CH5B9Br5Cs(101) [P4/nmm], H termination above H, from the bulk band edges by r2SCAN+rVV10 -> ionization potential 6.38 eV
Sn3Se4 [R-3m] by r2SCAN+rVV10 -> volume 26.4 Å³ per atom
zinc blende ZnSe, Eu substitutional on Zn by r2SCAN with HSE06 band edges (remark: further charges may be stable) -> unpaired electrons (charge +1) 6, unpaired electrons (charge 0) 7
Sn2HfBa3O9(01-12) [P-3m1], half a layer of O termination above BaSnO, 2 O and BaHfO, from the bulk band edges by r2SCAN -> electron affinity 2.63 eV
Mg2MnP2O8(011) [P21/c], O termination above Mg, O, P and O, from the bulk band edges by HSE06 -> ionization potential 7.35 eV
SnPdU(11-20) [P63/mmc], SnPdU termination above SnPdU by r2SCAN -> tensile surface stress averaged over directions 2.1 N/m
orthorhombic-I ZrO2 [Pbca], interstitial Li, in the growth that favours it most by r2SCAN with HSE06 band edges (remark: further charges may be stable) -> formation energy with Fermi level in mid gap -0.16 eV
RhBi3O7(110) [C2221], 2 O termination above 2 O and 2 Bi by r2SCAN -> work function 6.13 eV
alpha-Al2O3, F–Hf defect pair (F_{O}–Hf_{Al}) by r2SCAN (remark: some electrons of F_O–Hf_Al(-3) may be the host's own; some electrons of Hf_Al(-2) may be the host's own) -> binding energy (positive if they attract) (F_O(-1) + Hf_Al(-2) → F_O–Hf_Al(-3)) 2.75 eV
NpYCl6 [C2] by HSE06 -> calculated layer band gap 3.69 eV
ScMn2 [Cmcm], (001) surface, ending in half a plane of Mn over Sc by r2SCAN -> outer atoms move out from slab middle (Mn) 0.03 Å
ZnHgMg2S4(110) [I-42m], S termination above 2 Mg, from the bulk band edges by HSE06 -> ionization potential 6.60 eV
CdTe [P6422], Te vacancy by HSE06 (remark: further charges may be stable) -> transition level above valence band (+2/+1) 0.90 eV, transition level below conduction band (+2/+1) 0.01 eV, transition level above valence band (+1/0) 0.92 eV, transition level below conduction band (+1/0) 0.00 eV
2H-MoS2, Cl–O defect pair (Cl_{S}–O_{S}) by HSE06 -> net spin moment (charge +1) 0 μB, net spin moment (charge 0) 1 μB
BeCdGe2P4 [I-4], Al on Ge's site, site 2b at 0 0 0.5, in the growth that favours it most by r2SCAN with HSE06 band edges -> formation energy with Fermi level in mid gap 0.02 eV
tetragonal ReFeSr2O6(101), Fe termination above O by r2SCAN -> work function 3.63 eV
Sn2Ba3P4(100) [P21/c], Ba (out of BaSn) termination above half a layer of P, half a layer of P, Sn, 2 Ba, Sn (out of BaSn) and P, from the bulk band edges by HSE06 (remark: The ionisation energy lies outside the usual range, so it may be wrong) -> electron affinity 0.32 eV
VTaO4(010) [P2/c], 2 O termination above V, from the bulk band edges by r2SCAN+U -> ionization potential 5.66 eV
ThCr2Si2-type BaRu2As2 [I4/mmm], dilute Ga solute by r2SCAN (remark: it replaces As) -> heat of solution at saturation 0.69 eV, change of volume 1.9 Å³ per solute atom
TiCa4N4 [P-1], C substitutional on N, site 2i at 0.12 0.17 0.57 by r2SCAN with HSE06 band edges -> emission width at 300 K (hole capture at charge -1) 0.43 eV
TiCu2Rb2S4(001) [P42/mcm], half a layer of Rb termination above 2 S, from the bulk band edges by HSE06 (remark: The ionisation energy lies outside the usual range, so it may be wrong) -> electron affinity -0.36 eV
ZrFe2Si2 [I4/mmm], (101) surface, ending in Si over Fe by r2SCAN -> surface energy 2.25 J/m²
Sr2Zr3O8 [C2/m], Zr vacancy, site 4h at 0 0.26 0.5, in the growth that favours it most by r2SCAN with HSE06 band edges (remark: further charges may be stable) -> formation energy with Fermi level at valence band top (charge -2) 9.43 eV, formation energy with Fermi level at valence band top (charge -3) 12.00 eV, formation energy with Fermi level at valence band top (charge -4) 14.20 eV
Ca3SiO [Imma], Cl substitutional on O, in the growth that favours it most by r2SCAN with HSE06 band edges -> formation energy with Fermi level in mid gap 2.09 eV